DFT results

Crystal; Symmetry; System; Functional; Remark; Substitution energy [eV]
Ti₃SrBa₂O₉; P4mm; zirconium on the titanium site (Zr_Ti) (site 2 of 3), 1 out of 6; optB86b-vdW; doubtful: it includes the strain energy of another functional's geometry; -0.80
Al₃P₂As; P3m1; selenium on the phosphorus site (Se_P) (site 4 of 4), 1 out of 16; PET-MAD-S 1.6 (machine-learned potential); -; -0.24
WMoS4; R3m; In substituting for Mo, 1 in 4; PET-OMAD-S+D3(BJ) (machine-learned potential); -; 4.88
hexagonal sodium antimonide; -; magnesium on the sodium site (Mg_Na) (11-fold site), 1 out of 18; DFT (PBE); doubtful: it includes the strain energy of another functional's geometry; 1.03
nonacobalt octasulfide (Co₉S₈); I4/mmm; gallium on the cobalt site (Ga_Co) (6-fold site), 1 out of 18; r2SCAN meta-GGA; -; 1.57
CoCuSi4; R-3m; Fe substituting for Co, 1 in 4; PW91; doubtful: it includes the strain energy of another functional's geometry; 0.06
potassium peroxide (KO); P6̄2m; nitrogen on the oxygen site (N_O) (site 1 of 2), 1 out of 18; DFT-LDA; doubtful: it includes the strain energy of another functional's geometry; 3.31
Ta₃CN₂; Cm; hafnium on the tantalum site (Hf_Ta) (6-fold site), 1 out of 18; PET-OMat-S (machine-learned potential); -; -0.65
ordered GaSe₀.₅S₀.₅; P3m1; cadmium on the gallium site (Cd_Ga) (site 4 of 4), 1 out of 16; PBE+D3; doubtful: it includes the strain energy of another functional's geometry; 0.93
RuIn; Pm3̄m; titanium on the indium site (Ti_In), 1 out of 16; DFT (PBEsol); -; -1.90
ordered Hf₀.₅Ti₀.₅Si; Pmn2₁; germanium on the silicon site (Ge_Si) (next to 3 Hf, 2 Si and 4 Ti), 1 out of 16; r2SCAN+SOC; doubtful: it includes the strain energy of another functional's geometry; 0.37
germanium diselenide (GeSe₂); -; zirconium on the germanium site (Zr_Ge) in a sheet, 1 out of 12; MACE-MPA-0 (machine-learned potential); doubtful; -3.24
ZnCuO₂; P3m1; fluorine on the oxygen site (F_O) (site 2 of 6), 1 out of 18; r2SCAN meta-GGA; -; -1.52
ordered In₀.₅Ga₀.₅N; Cm; carbon on the nitrogen site (C_N) (site 6 of 6), 1 out of 18; RPBE; doubtful: it includes the strain energy of another functional's geometry; 2.94
Na₄OBr₂; I4/mmm; phosphorus on the oxygen site (P_O), 1 out of 5; DFT (PBE); -; 5.44
Al₃Pt₂; P3̄m1; nickel on the platinum site (Ni_Pt), 1 out of 12; DFT-LDA; doubtful: it includes the strain energy of another functional's geometry; 1.10
cuprous oxide (Cu₂O); Pn3̄m; cadmium on the copper site (Cd_Cu), 1 out of 16; DFT (PBE); doubtful: it includes the strain energy of another functional's geometry; 0.22
Ga₂InPAs₂; P3m1; zinc on the indium site (Zn_In), 1 out of 4; PBE+D3; doubtful: it includes the strain energy of another functional's geometry; -0.04
HfRh3; Pm-3m; Zr substituting for Hf, 1 in 8; r2SCAN meta-GGA; -; 0.21
cubic SrTiO3; Pm-3m; Bi substituting for Sr, 1 in 8; DFT (PBE); -; 5.58
Sr₃Si₂Sb₄; C2/c; selenium on the antimony site (Se_Sb) (next to 1 Si), 1 out of 16; optB88-vdW; doubtful: it includes the strain energy of another functional's geometry; -1.14
scandium aluminate perovskite; Pnma; hafnium on the scandium site (Hf_Sc), 1 out of 8; PET-OMat-S (machine-learned potential); -; 0.40
HfWSTe₃; P3m1; indium on the hafnium site (In_Hf), 1 out of 4; rev-vdW-DF2; -; 2.81
HfTi₂CN₂; P3m1; niobium on the hafnium site (Nb_Hf), 1 out of 4; DFT (PBEsol); -; 0.97
ThCr2Si2-type Pd₂BaAs₂; I4/mmm; strontium on the barium site (Sr_Ba), 1 out of 5; DFT (PBE); -; -0.02
Ti₂CN; Pmmn; sulfur on the nitrogen site (S_N), 1 out of 8; r2SCAN meta-GGA; -; 2.44
W₃Ge₂Si₄; C2/m; aluminum on the silicon site (Al_Si) (next to 2 Ge, 3 Si and 5 W), 1 out of 12; DFT (PBE); -; 0.02
corundum-type indium oxide; -; lead on the indium site (Pb_In), 1 out of 12; r2SCAN meta-GGA; -; 2.53
rhombohedral aluminum carbide; R3̄m; arsenic on the carbon site (As_C) (5-fold site), (0001)-oriented, in-plane biaxial strain of +1.5%, 1 of 12 sites doped; SevenNet-0 (machine-learned potential); -; 0.79
Ge₂Si₅C; I4̄; magnesium on the silicon site (Mg_Si) (next to 4 Si), 1 out of 20; WC; doubtful: it includes the strain energy of another functional's geometry; 2.31
Ta₅Zr₂C₇; P1̄; hafnium on the tantalum site (Hf_Ta) (site 1 of 3), 1 out of 10; DFT (PBEsol); -; -0.81
Ni₃CoSi₂; Pmc2₁; antimony on the silicon site (Sb_Si) (next to 4 Co and 6 Ni), 1 out of 8; r2SCAN meta-GGA; -; 2.20